compound	space group	case	method	result	expt.
alpha-GeTe	-	Ag substitutional on Ge (Ag(Ge)), on 1 of 16 sublattice sites	HSE	computed largest gap near E_F 0.759 eV; computed electronic gap between occupied and empty levels 0.000 eV	undoped GeTe (R3m): optical gap = 0.8 eV (crystalline, approximate absorption edge, probably Burstein-shifted above the true gap)
orthorhombic Co6GeMn5	#71	-	PBEsol+DMFT	long-time d-shell moment in the paramagnet (maximum over sites) 3.344 Bohr magnetons; largest instantaneous d-shell magnetic moment 3.546 Bohr magnetons	-
rock-salt ScSe	Fm-3m	-	BEEF-vdW	DOS within ~0.4 eV of E_F 0.710 states/eV per atom	-
pyrochlore Ca2O7Ta2	-	-	GGA-PBEsol	lattice parameter a 10.41 Å	a = 10.42 Å (pyrochlore)